Crystal	System	Functional	Remark	Result
Cu(111) (clean surface)	reaction Ru(tmm)(CO)3 → Ru(tmm)(CO)2* + CO* (Ru(tmm)(CO)3 = tricarbonyl(trimethylenemethane)ruthenium) at a full inhibitor layer of (dimethylamino)dimethyl(octyl)silane (bound by SiMe2(nOct)(NMe2) → SiC12H28N* + ½ H2; 1.3 per nm²), less one molecule per cell,, 1.48 nm² cell, gas at 10 Pa	transition-state theory on r2SCAN+rVV10	not checked against measurements; with estimated vibrations	k_B T² d ln k/dT for the reaction from the adsorbed state at 250 °C 0.42 eV; log10 of the forward prefactor in s⁻¹ at 250 °C, with the adsorbed state as the initial state 13.1; log k (base 10, k in s⁻¹) for the surface reaction from the adsorbed state at 250 °C 9.0; log10 of the rate constant of the reverse reaction in s⁻¹ at 250 °C 5.0; log10(r_fwd / s⁻¹) per site at 250 °C, reverse reaction neglected 4.2
bare (100) face of TiN	reaction [C3H4F3S]* + MoCl5 → Cl* + [C3H4F3S]MoCl4 at a full inhibitor layer of CF3C2H4SH (bound by CF3C2H4SH → C3H4SF3* + ½ H2; 5.6 per nm²), less one molecule per cell,, 1.78 nm² cell	rev-vdW-DF2//r2SCAN+rVV10	not checked against measurements; other bonds change too	reaction energy between isolated reactants and isolated products -0.20 eV
amorphous HfO₂ surface with an OH density of 6.7 nm⁻²	diethylzinc adsorbed on a full inhibitor layer of butanethiol (bound by BuSH + OH* → C4H9S* + H2O; 3.3 per nm²), less one molecule per cell,, 1.19 nm² cell, gas at 10 Pa	transition-state theory on ωB97M-V//r2SCAN+rVV10	not checked against measurements; one patch of a glass that a learned potential made; with estimated vibrations	lg θ_eq for molecular adsorption at 250 °C, with no reactions considered -6.0
Ru(0001) (clean surface)	reaction Ru(tmm)(CO)3 → Ru(tmm)(CO)2* + CO* (Ru(tmm)(CO)3 = tricarbonyl(trimethylenemethane)ruthenium) at a full inhibitor layer of benzoic acid (bound by PhCOOH → C7H5O2* + ½ H2; 1.9 per nm²), less one molecule per cell,, 1.57 nm² cell	r2SCAN+rVV10	not checked against measurements	energy change of reaction from isolated reactants to adsorbed products -4.11 eV
amorphous MoO3 with 4.1 OH per nm² (a model of molybdenum's native oxide)	reaction O-H* + Ru(tmm)(CO)3 → O-Ru(CO)3(tmm·H)* (Ru(tmm)(CO)3 = tricarbonyl(trimethylenemethane)ruthenium) at a full inhibitor layer of bis(dimethylamino)dimethylsilane (bound by SiMe2(NMe2)2 + H* → SiC4H12N* + C2H7N; 2.0 per nm²), 1.46 nm² cell, gas at 10 Pa	transition-state theory on rev-vdW-DF2//r2SCAN+rVV10	not checked against measurements; a structure isn't fully relaxed; from a constrained structure, not a true saddle; one patch of a glass that a learned potential made; with estimated vibrations	k_B T² d ln k/dT for the reaction from the adsorbed state at 250 °C 1.54 eV; log k (base 10, k in s⁻¹) for the surface reaction from the adsorbed state at 250 °C -1.6; log10 of the rate constant of the reverse reaction in s⁻¹ at 250 °C 4.1; log10(r_fwd / s⁻¹) per site at 250 °C, reverse reaction neglected -11.9
bare W(110)	reaction MoCl5 → MoCl4* + Cl* at a full inhibitor layer of phenol (bound by phenol → C6H5O* + ½ H2; 2.7 per nm²), 1.48 nm² cell	r2SCAN+rVV10	the inhibitors move aside, over an unknown barrier	reacting Mo-Cl distance at the transition state 3.54 angstrom; reacting Mo-W distance at the transition state 2.63 angstrom; reacting Cl-W distance at the transition state 2.62 angstrom
bare Mo(110)	reaction MoCl5 → MoCl4* + Cl* at a full inhibitor layer of butyltrihydroxysilane (bound by Si(nBu)(OH)3 → SiC4H11O3* + ½ H2; 5.2 per nm²), 1.54 nm² cell, gas at 10 Pa	transition-state theory on optB88-vdW//r2SCAN+rVV10	not checked against measurements; each molecule is taken to wait as the bound ion; from a constrained structure, not a true saddle; includes a rearrangement of the surface; the adsorbed precursor is ionized, so this holds only at about one per cell; the inhibitors move aside, over an unknown barrier; the reference layer relaxed to a lower form; the top may be a constrained point on the way into the layer; with estimated vibrations	log k (base 10, k in s⁻¹) for the surface reaction from the adsorbed state at 400 °C -13.7
bare Co(0001)	tricarbonyl(1,3-cyclohexadiene)ruthenium adsorbed, 0.84 nm² cell	RPBE//r2SCAN+rVV10	not checked against measurements	molecular adsorption energy (negative if bound) 0.02 eV
amorphous Al₂O₃ surface with an OH density of 7.2 nm⁻²	reaction O-H* + MoO2Cl2 → O-MoO2Cl* + HCl at a full inhibitor layer of (dimethylamino)dimethyl(octyl)silane (bound by SiMe2(nOct)(NMe2) + H* → SiC10H23* + C2H7N; 2.7 per nm²), 1.11 nm² cell	ωB97M-V//r2SCAN+rVV10	not checked against measurements; one patch of a glass that a learned potential made; the slab has a lower form	reaction energy between isolated reactants and isolated products -0.05 eV
amorphous Si3N4 with 4.3 NH2 and 4.3 NH per nm², carrying the product of N-H* + Ru(cymene)(chd) → N-Ru(cymene)(chd·H)*	reaction Ru(cymene)(chd·H)* + H2 → Ru(chd·H)(H2)* + cymene (with the co-reactant's H-H bond parted), 1.16 nm² cell	r2SCAN+rVV10	its edge-sharing tetrahedra may be unusually reactive; one patch of a glass that a learned potential made; the reference surface relaxed to a lower form; the slab has a lower form; the surface rearranged as it relaxed	length of the Ru-H bond created by the reaction, measured in the product 1.56 angstrom
amorphous SiO₂ surface with an OH density of 4.1 nm⁻²	reaction O-[C3H9Si]* + Ru(EtCp)(NC4H4) → O-Ru(NC4H4)* + [C3H9Si]EtCp (Ru(EtCp)(NC4H4) = (ethylcyclopentadienyl)(pyrrolyl)ruthenium) at a full inhibitor layer of (dimethylamino)trimethylsilane (bound by SiMe3(NMe2) + H* → SiC3H9* + C2H7N; 2.8 per nm²), 1.45 nm² cell, gas at 10 Pa	transition-state theory on ωB97M-V//r2SCAN+rVV10	not checked against measurements; from a constrained structure, not a true saddle; one patch of a glass that a learned potential made; the final products' energy is unknown; the slab has a lower form; with estimated vibrations	log10 of the net rate per site in s⁻¹ at 150 °C, for this reaction in the absence of competing ones -49.9; log10 of the net rate per site in s⁻¹ at 250 °C, for this reaction in the absence of competing ones -40.7; log10 of the net rate per site in s⁻¹ at 350 °C, for this reaction in the absence of competing ones -34.5
Si(100)-(2×1), with one H on each dimer atom, carrying the product of Si-H* + MoO2Cl2 → Si-MoO2Cl* + HCl (with one of its O inserted into a bond of the surface)	reaction MoOCl(μ-O)* + H2 → MoHO(μ-O)* + HCl, 1.18 nm² cell, gas at 10 Pa	transition-state theory on r2SCAN+rVV10	not checked against measurements; a barrierless path may exist; a lower path may exist; a spin crossing wasn't calculated; the precursor's own reaction is doubtful	k_B T² d ln k/dT for the reaction from the adsorbed state at 250 °C 1.37 eV; log10 of the forward prefactor in s⁻¹ at 250 °C, with the adsorbed state as the initial state 13.6; log k (base 10, k in s⁻¹) for the surface reaction from the adsorbed state at 250 °C 0.3; log10 of the rate constant of the reverse reaction in s⁻¹ at 250 °C 11.4
Pt(111) (clean surface)	reaction [C4H10O3P]* + Ru(tmm)(CO)3 → [C4H10O3P]Ru(tmm)(CO)2* + CO (Ru(tmm)(CO)3 = tricarbonyl(trimethylenemethane)ruthenium) at a full inhibitor layer of butylphosphonic acid (bound by BuPO3H2 → PC4H10O3* + ½ H2; 4.8 per nm²), less one molecule per cell,, 1.67 nm² cell, gas at 10 Pa	transition-state theory on rev-vdW-DF2//r2SCAN+rVV10	not checked against measurements; from a constrained structure, not a true saddle; the reference layer relaxed to a lower form; with estimated vibrations	log k (base 10, k in s⁻¹) for the surface reaction from the adsorbed state at 250 °C -5.9
distorted cubic TaN(100), bare	reaction [C4H9O3P]H* + HfCl4 → [C4H9O3P]HfCl3* + HCl at a full inhibitor layer of butylphosphonic acid (bound by BuPO3H2 → PC4H10O3* + ½ H2; 5.2 per nm²), 1.54 nm² cell	optB88-vdW//r2SCAN+rVV10	not checked against measurements; a higher saddle may lie on the way; from a constrained structure, not a true saddle; the ideal slab's distortion is peculiar to this cell	transition-state energy relative to the separated reactants 1.97 eV; activation barrier relative to the adsorbed state 2.59 eV